Calculated properties

manganese zinc indium nitride MnZn₂InN in P4/mmm by BLYP -> density of states N(E) averaged over approximately EF ± 0.2 eV 0.454 states/eV per atom, near-EF spin polarization 3.78 %, maximum site-projected spin moment 3.054 Bohr magnetons
zirconium iridium antimonide Zr₆IrSb₂ in P6̄2m by MS-PBEl -> calculated electronic band gap 0.00 eV
MgIrRuMnC in Pmmm by OFR2 (remark: not the ground state) -> calculated electronic band gap 0.00 eV
Mg3Hg5S7Se in P3m1, on the lattice of Cd3Hg5S7Se by r2SCAN meta-GGA -> mean nearest-neighbour (NN) spacing 2.551 Å, ⟨dNN⟩ (Mg site, 4-fold coordination) 2.522 Å
intermetallic TaRuCoGa in F4̄3m, -2% isotropic strain within the (111) plane by PET-OMat-S (machine-learned potential) -> mean atomic volume 13.9 Å^3/atom
Fe5Cu2Ni in R-3m by r2SCAN meta-GGA -> net magnetic moment μ 1.88 μB/atom
intermetallic Ti₅Ir in C2/m by HSE12+SOC -> calculated electronic band gap 0.00 eV
intermetallic BaCa₂Al₂Ga₂ in R3̄m by vdW-DF -> density of states N(E) averaged over approximately EF ± 0.2 eV 0.561 states/eV per atom
intermetallic MnRuRhGa in R3m, at 12 gigapascals by DFT (PBEsol) -> density of states N(E) averaged over approximately EF ± 0.4 eV 0.609 states/eV per atom, maximum site-projected spin moment 3.018 Bohr magnetons
Nb6AlGaC2 in Amm2, +2% biaxial strain in the (010) plane by DFT (PBEsol) -> mean atomic volume 14.9 Å^3/atom
BiOPS₂ in P4/nmm, at 2 gigapascals by rev-vdW-DF2 -> mean atomic volume 17.7 Å^3/atom
AlGeO₆Ta in P4₂nm by BEEF-vdW -> directional harmonic mean hole mass ⟨1/mh*⟩⁻¹ 1.709 mₑ
indium antimonide InSb in Cmcm, +3% shear deformation between [010] and [100] by HSE06 hybrid DFT -> calculated electronic band gap 0.00 eV [measured: unstrained InSb (ZnS type, F-43m): band gap 0.17 eV (298 K)]
AgCdS₄TlZn in Ama2 by DFT (PBEsol) -> mean atomic volume 23.3 Å^3/atom
intermetallic ScIr₂Cd in Fm3̄m by PET-OMat-S (machine-learned potential) -> mean atomic volume 16.9 Å^3/atom
AuF₅Si₆ in Cmcm by LC-ωPBE (remark: doubtful) -> photon energy at which the absorption coefficient reaches 10 μm⁻¹ 5.490 eV, reflectivity at 589 nm 11.69 %, n(589 nm) 2.039, extinction coefficient at 589 nm 0.000, n(193 nm) 2.717, extinction coefficient at 193 nm 2.433
calcium scandium gold sulfide Ca₂ScAuS₆ in Fm3̄m by DFT-LDA -> calculated electronic band gap 0.00 eV
As₂Bi₃SbY₆ in C2/m, uniaxially strained by -3% along [100] by PET-MAD-S 1.6 (machine-learned potential) -> strain energy per atom 10.08 meV atom⁻¹, σ (uniaxial, tension positive) -3.858 GPa
calcium yttrium sulfide Ca₂YS₃ in P3̄m1 by DFT (PBEsol) -> bulk modulus 74 GPa
Br₅ClHfRb₂ in I4mm by rMGGAC -> calculated electronic band gap 3.98 eV
ZrCoNi2Al4 in P4/mmm, on the lattice of TiCoNi2Al4 by r2SCAN meta-GGA -> mean nearest-neighbour (NN) spacing 2.495 Å, ⟨dNN⟩ (Zr site, 12-fold coordination) 2.738 Å
intermetallic TiNb₂Cu in P4mm by PET-OMat-S (machine-learned potential) -> softest optical mode frequency at q = 0 (negative if unstable) 119.4 cm-1
ordered PbS₀.₂₅Se₀.₂₅Te₀.₅ in Pmm2 by GFN1-xTB (tight binding) -> relative energy E_rel (reference: Pmmm ordering) -68.12 meV atom⁻¹
AlBGa₄N₆ in P3m1 by GW (G0W0 from HSE06) -> calculated smallest direct gap 4.147 eV